DFT results

We ran HSE06 on C on N's site next to a vacancy of O in Si2N2O (Cmc21) (charge 0, spin 1/2, about C1 symmetry, nucleus: N with 3 Si at 1.72 to 1.73 Å, 2.8 Å from the atom with the most spin) and found that its nitrogen-14 hyperfine interaction tensor eigenvalue closest to zero is 5.94 MHz, its ¹⁴N A-tensor eigenvalue of intermediate magnitude is 5.98 MHz, its principal ¹⁴N hyperfine coupling constant of largest magnitude is 11.6 MHz and its core-polarization correction to the ¹⁴N Fermi-contact hyperfine coupling is -1.64 MHz.
We ran HSE06 on a Li substitutional on Ga in α-GaN (charge -1, spin 1/2, about C3v symmetry, nucleus: N with 3 Ga at 1.94 Å, with the most spin) and found that its nitrogen-14 hyperfine interaction tensor eigenvalue closest to zero is -6.53 MHz, its ¹⁴N A-tensor eigenvalue of intermediate magnitude is -6.53 MHz, its principal ¹⁴N hyperfine coupling constant of largest magnitude is 103 MHz and its core-polarization correction to the ¹⁴N Fermi-contact hyperfine coupling is -37.0 MHz.
We ran HSE06 on a missing N atom next to a missing Al atom in wurtzite AlN (P63mc) (charge -1, spin 1/2, about Cs symmetry, nucleus: N with 4 Al at 1.84 to 1.93 Å, 3.13 Å from the atom with the most spin, mean of 2 alike) and found that its nitrogen-14 hyperfine interaction tensor eigenvalue closest to zero is 4.58 MHz, its ¹⁴N A-tensor eigenvalue of intermediate magnitude is 4.62 MHz, its principal ¹⁴N hyperfine coupling constant of largest magnitude is 9.26 MHz and its core-polarization correction to the ¹⁴N Fermi-contact hyperfine coupling is -1.36 MHz.
We ran HSE06 on a S substitutional on N in β-N4Si3 (charge -2, spin 1/2, on the N site with 3 Si at a mean 1.74 Å, about C1 symmetry, nucleus: N with 3 Si at 1.71 to 1.80 Å, 1.8 Å from the atom with the most spin) (remark: this charge is never the stable one) and found that its nitrogen-14 hyperfine interaction tensor eigenvalue closest to zero is 41.1 MHz, its ¹⁴N A-tensor eigenvalue of intermediate magnitude is 41.7 MHz, its principal ¹⁴N hyperfine coupling constant of largest magnitude is 50.5 MHz and its core-polarization correction to the ¹⁴N Fermi-contact hyperfine coupling is -1.93 MHz.